Simulation summary

Task: estimate the DFT (LDA) result for Sn3SSe5 [P31m].
Answer: conduction-band effective mass 0.25 mₑ

Q: What does DFT-r2SCAN give for InGaAl4N2P4 [Cm, no. 8]?
A: The conduction-band effective mass is 0.20 mₑ.

Task: estimate the DFT (LDA) result for SrPtWO6 [P312, no. 149].
Answer: conduction-band effective mass 2.41 mₑ

Task: estimate the DFT-PBEsol result for BiScO3 [R3c].
Answer: conduction-band effective mass 0.73 mₑ

Task: estimate the DFT-PBEsol result for BeZn2SSe2 [Imm2, no. 44].
Answer: conduction-band effective mass 0.17 mₑ

Q: What does r2SCAN+D3(BJ) give for Bi2SeSCl2 [Pmc2_1, no. 26]?
A: The conduction-band effective mass is 0.59 mₑ.

Q: What does LAK give for BSb [P42/mnm]?
A: The conduction-band effective mass is 0.36 mₑ.

Q: What does DFT-HSE06 give for chalcopyrite BeCN2?
A: The conduction-band effective mass is 0.37 mₑ.

Q: What does DFT-HSE06 give for K3CrH6 [Fm-3m, no. 225]?
A: The conduction-band effective mass is 0.61 mₑ.

Task: estimate the BLYP result for SZO [Pnma, no. 62].
Answer: conduction-band effective mass 0.70 mₑ

Q: What does DFT (LDA) give for BaSn2Te3 [Pmc2_1, no. 26]?
A: The conduction-band effective mass is 0.18 mₑ.

Task: estimate the rev-vdW-DF2 result for a sheet of SnZnSSe [R3m] (1 layer) (remark: doubtful).
Answer: conduction-band effective mass 0.54 mₑ

Q: What does DFT-r2SCAN give for Mg2ZnCd3Se4Te2 [Cm]?
A: The conduction-band effective mass is 0.14 mₑ.

Task: estimate the TASK result for RaSnF6 [R-3, no. 148].
Answer: conduction-band effective mass 0.79 mₑ

Task: estimate the HLE16 result for cobalt antimonate [P-31m, no. 162] (remark: not the ground state; doubtful).
Answer: conduction-band effective mass 3.72 mₑ

Task: estimate the r2SCAN+D3(BJ) result for an ultrathin sheet of Ga6Te4SeS [Cm, no. 8] (2-layer-thick film).
Answer: conduction-band effective mass 0.35 mₑ

Task: estimate the DFT-PBEsol result for BeAg2SnTe2S2 [C2, no. 5] (remark: doubtful).
Answer: conduction-band effective mass 0.08 mₑ

Q: What does r2SCAN+rVV10 give for a sheet of Sn3O4 [P21/c] (1 layer)?
A: The conduction-band effective mass is 0.78 mₑ.

Task: estimate the DFT-PBEsol result for La4H11F [Cm, no. 8].
Answer: conduction-band effective mass 0.93 mₑ

Task: estimate the r2SCAN+rVV10 result for an ultrathin sheet of CaMnCl6 [C2, no. 5] (2-layer-thick film).
Answer: conduction-band effective mass 5.27 mₑ

Task: estimate the r2SCAN+rVV10 result for an ultrathin sheet of germanium monoxide [Pca2_1, no. 29] (2-layer-thick film).
Answer: conduction-band effective mass 0.82 mₑ

Task: estimate the mBEEF result for YSc3Rh4Te4 [P-43m, no. 215].
Answer: conduction-band effective mass 0.23 mₑ

Task: estimate the DFT (LDA) result for an ultrathin sheet of SnPt2Se6 [P-31m, no. 162] (1L).
Answer: conduction-band effective mass 0.47 mₑ

Q: What does DFT (LDA) give for PbGaF5 [C2/c]?
A: The conduction-band effective mass is 0.56 mₑ.